Calculated properties

Q: What does PBEsol on r²SCAN+rVV10 geometries give for a free-standing (101) film of 3 cation layers cut from monoclinic (P21/c) Hf0.5Zr0.5O2 (Hf and Zr in alternate planes, bare) (remark: not checked against measurements; the film left that phase as it relaxed, and what it became depends on the search)?
A: The surface excess energy per unit area relative to the parent crystal, averaged over both sides is 1.189 J/m², the E$_{rel}$ (reference: bulk monoclinic P21/c) is 1018.3 meV per cation and the magnitude of the vacuum-level offset between the two faces is 0.06 eV.

Task: estimate the PBEsol on r²SCAN+rVV10 geometries result for a free-standing (100) film of 8 cation layers cut from tetragonal (P42/nmc) HfO2 (indexed on a 3.6 × 3.6 × 5.2 Å cell, at -3% biaxial strain, bare) (remark: not checked against measurements; the film left that phase as it relaxed, and what it became depends on the search).
Answer: surface excess energy per unit area, averaged over both sides and referenced to the equally strained crystal 1.171 J/m², energy difference ΔE relative to the undeformed monoclinic (P21/c) bulk crystal 512.1 meV per cation and magnitude of the vacuum-level offset between the two faces 0.00 eV